At the r2SCAN meta-GGA level, the (11-20) surface of La2Ni2GeSi [P-6m2] (4.1 Å film) shows a surface energy of 1.34 J/m². According to rigid-ion Morse (force field), a (10-10)-oriented SrZnO2 surface [P3121, #152] (film thickness 6.5 Å) has a surface energy of 1.11 J/m². At the PET-OMat-S (machine-learned potential) level, the (110) surface of Y4RuCu3 [P4/mmm] (7.2 Å film) shows a surface energy of 1.09 J/m². According to r2SCAN meta-GGA, a (11-20)-oriented ScCuIn surface [P63/mmc, #194] (film thickness 6.7 Å) has a surface energy of 1.48 J/m². According to SevenNet-l3i5 (machine-learned potential), a (001)-oriented Mg3PdIn surface [C2/m, #12] (film thickness 8.7 Å) has a surface energy of 0.41 J/m². According to MACE-MPA-0 (machine-learned potential), the (10-10) surface of Ir5Co [P-62m] (12.1 Å film) (remark: not the ground state) has a surface energy of 2.83 J/m². At the AM05 level, a (10-10)-oriented La3In2Ge surface [P-3m1, #164] (film thickness 14.0 Å) (remark: doubtful: it includes the strain energy of another functional's geometry) shows a surface energy of 0.99 J/m². At the DFT (PBEsol) level, a (110)-oriented Ta5Rh4Pt surface [P4/mmm, #123] (film thickness 4.0 Å) shows a surface energy of 2.81 J/m². At the PET-OMat-S (machine-learned potential) level, a (110)-oriented Zr4Co surface [Ibam, #72] (film thickness 10.9 Å) shows a surface energy of 1.15 J/m². At the SevenNet-l3i5 (machine-learned potential) level, a (11-20)-oriented W2Al surface [P-3m1, #164] (film thickness 8.9 Å) shows a surface energy of 2.71 J/m². According to r²SCAN+SOC, the (110) surface of CsRbTe3 [Cmc21] (6.8 Å film) (remark: doubtful: it includes the strain energy of another functional's geometry) has a surface energy of 0.15 J/m². According to MACE-MPA-0 (machine-learned potential), a (110)-oriented Co5InAl4 surface [P4/mmm, #123] (film thickness 8.0 Å) has a surface energy of 1.80 J/m². According to HISS, the (11-20) surface of Hf4BiAsP2 [P-6m2] (7.5 Å film) (remark: doubtful: it includes the strain energy of another functional's geometry) has a surface energy of 1.69 J/m². At the DFT (PBEsol) level, a (010)-oriented CdHg4STe4 surface [Imm2, #44] (film thickness 11.3 Å) shows a surface energy of 0.21 J/m². At the r2SCAN meta-GGA level, a (110)-oriented CsBr2 surface [I4/mmm, #139] (film thickness 3.4 Å) shows a surface energy of 0.10 J/m². According to DFT (PBEsol), a (100)-oriented AuAg2Sn surface [I-4m2, #119] (film thickness 6.5 Å) has a surface energy of 0.89 J/m². At the r2SCAN meta-GGA level, the (110) surface of TiPt2Al [P4/mmm] (4.0 Å film) shows a surface energy of 1.86 J/m². At the MS0 level, a (100)-oriented CaMgGa2Al surface [I-4m2, #119] (film thickness 10.6 Å) (remark: doubtful: it includes the strain energy of another functional's geometry) shows a surface energy of 1.02 J/m². At the DFT (PBEsol) level, a (100)-oriented Ni6SnSe2 surface [I4mm, #107] (film thickness 3.6 Å) shows a surface energy of 1.38 J/m². At the SevenNet-0 (machine-learned potential) level, the (001) surface of Ag2ZnF5 [Cmcm] (10.6 Å film) shows a surface energy of 0.15 J/m². At the HSEsol level, a (110)-oriented W5Mo4 surface [I4/mmm, #139] (film thickness 13.3 Å) (remark: doubtful: it includes the strain energy of another functional's geometry) shows a surface energy of 3.68 J/m². According to HISS, a (010)-oriented SrZnSn2 surface [P21/m, #11] (film thickness 6.8 Å) (remark: doubtful: it includes the strain energy of another functional's geometry) has a surface energy of 0.67 J/m². According to r²SCAN+rVV10, a (110)-oriented V3Fe2 surface [P4/mmm, #123] (film thickness 8.1 Å) (remark: doubtful: it includes the strain energy of another functional's geometry) has a surface energy of 2.79 J/m². At the r2SCAN meta-GGA level, a (10-10)-oriented FrSnAs surface [P63mc, #186] (film thickness 14.6 Å) shows a surface energy of 0.40 J/m². According to HSE06 hybrid DFT, a (001)-oriented Sr2CrN3 surface [P-1, #2] (film thickness 6.0 Å) has a surface energy of 0.87 J/m². At the BEEF-vdW level, the (010) surface of La6SbTe3S2 [C2/m] (6.5 Å film) (remark: doubtful: it includes the strain energy of another functional's geometry) shows a surface energy of 0.84 J/m². At the optPBE-vdW level, the (11-20) surface of BaPdP [P-6m2] (8.3 Å film) (remark: doubtful: it includes the strain energy of another functional's geometry) shows a surface energy of 0.89 J/m². At the HSE06 hybrid DFT level, a (100)-oriented ZrPd2Au surface [I4/mmm, #139] (film thickness 8.1 Å) (remark: doubtful: it includes the strain energy of another functional's geometry) shows a surface energy of 1.87 J/m². At the HSE06 hybrid DFT level, a (100)-oriented CaCo2Si2 surface [I4/mmm, #139] (film thickness 9.6 Å) (remark: doubtful: it includes the strain energy of another functional's geometry) shows a surface energy of 2.05 J/m². According to GAM, a (010)-oriented InGa2AsSb2 surface [Cm, #8] (film thickness 8.6 Å) (remark: doubtful: it includes the strain energy of another functional's geometry) has a surface energy of 0.32 J/m². At the PET-MAD-S 1.6 (machine-learned potential) level, a (111)-oriented antifluorite K2Po surface (film thickness 14.3 Å) shows a surface energy of 0.18 J/m². According to r2SCAN meta-GGA, a (110)-oriented IrRh3 surface [Pmmm, #47] (film thickness 8.8 Å) has a surface energy of 2.35 J/m².